Simulation summary

[r2SCAN meta-GGA] Co4PdSe8 (space group No. 119), zinc on the cobalt site, 1 in 8: substitution energy E_sub = 0.49 eV
[HSE06 hybrid DFT] Zr6GaBi (space group No. 200), scandium on the zirconium site, 1 in 24: substitution energy E_sub = -0.13 eV